First-principles data

strontium indium tantalum oxide Sr2InTaO6 in C2/m / DFT (r2SCAN) / cell length a 9.941 Å / length of lattice vector b 5.755 Å / lattice parameter c 5.795 Å
Ag2Al3 intermetallic in P-3m1 / DFT (r2SCAN) / cell length a 4.353 Å / lattice parameter c 5.379 Å / theoretical density 5.582 g/cc / average nearest-neighbour interatomic distance 2.586 Å / mean bond length at the Ag site for 11-fold coordination 2.806 Å
silver cadmium indium sulfide AgCdInS3 in Cm / hybrid DFT (HSE06) / cell length a 13.73 Å / length of lattice vector b 4.104 Å / lattice parameter c 5.920 Å / theoretical density 4.757 g/cc / average nearest-neighbour interatomic distance 2.483 Å / conventional-cell β 115.5 degrees
Zn7SeTe6 in R3m, Sb substitutional on Te (site 4 of 6), 1 of 18 replaced / DFT (r2SCAN) / cell length a 4.275 Å / lattice parameter c 73.42 Å / doped-site bond distance d_avg, averaged over the 4 nearest neighbours 2.583 Å / relative change in mean atomic volume -0.168 %
MnCo3Al2 intermetallic in P-3m1, Si substitutional on Al (site 3 of 3), 1 of 12 replaced / DFT (r2SCAN) / cell length a 4.002 Å / lattice parameter c 9.822 Å / doped-site bond distance d_avg, averaged over the 8 nearest neighbours 2.393 Å / relative change in mean atomic volume -0.538 %
ZrS2 in P21/m / hybrid DFT (HSE06) / cell length a 5.075 Å / length of lattice vector b 3.840 Å / lattice parameter c 6.574 Å / theoretical density 4.237 g/cc / average nearest-neighbour interatomic distance 2.564 Å / conventional-cell β 108.1 degrees [observed: ZrS2 (hexagonal, P-3m1): density 3.82 g/cm³ (theoretical density)]
CoNi2Cu2Al5 in P4mm / DFT (r2SCAN) / cell length a 2.885 Å / lattice parameter c 14.59 Å
lithium calcium bromide Li2CaBr4 in C2/m / hybrid DFT (HSE06) / cell length a 13.93 Å / length of lattice vector b 4.311 Å / lattice parameter c 7.087 Å / theoretical density 3.002 g/cc / average nearest-neighbour interatomic distance 2.566 Å / conventional-cell β 103.8 degrees
ZrMo2ReS8 in Pmm2, Fe substituting for Mo (site 2 of 2), 1 in 4 / r2SCAN+D3(BJ) / cell length a 3.279 Å / length of lattice vector b 12.00 Å / lattice parameter c 5.610 Å / doped-site bond distance d_avg, averaged over the 6 nearest neighbours 2.328 Å / relative change in mean atomic volume -1.127 %
ZrMn6AlSn5 in P-6m2, Pb substituting for Sn (site 3 of 4), 1 in 15 / DFT-PBEsol / cell length a 5.272 Å / lattice parameter c 8.758 Å / doped-site bond distance d_avg, averaged over the 15 nearest neighbours 3.080 Å / relative change in mean atomic volume 0.488 %
zirconium palladium germanide Zr2PdGe2 in C2/m, Sn substitutional on Ge (next to 1 Ge, 3 Pd and 5 Zr), 1 of 12 replaced / DFT (r2SCAN) / cell length a 10.38 Å / length of lattice vector b 4.058 Å / lattice parameter c 9.758 Å / doped-site bond distance d_avg, averaged over the 9 nearest neighbours 2.824 Å / relative change in mean atomic volume 1.623 %
FeCoPt intermetallic in I4mm / DFT-PBEsol / cell length a 2.680 Å / lattice parameter c 10.40 Å / theoretical density 13.78 g/cc / average nearest-neighbour interatomic distance 2.496 Å / minimum nearest-neighbour distance 2.427 Å